{"compound": "bare Mo(110) surface", "system": "surface Mo atom (bonded to 10 Mo, and to O and N of the adsorbate; 0.1 Å above the adsorbate-free surface's top heavy atom) beside intact adsorbed Co(CO)3(NO), surface concentration Γ = 0.89 nm⁻²", "method": "r2SCAN on r2SCAN+rVV10 geometries", "ground-state partial charge on Mo from Bader analysis [e]": 0.46, "QTAIM charge of Mo in the presence of the core hole, including the hole's charge [e]": 0.00}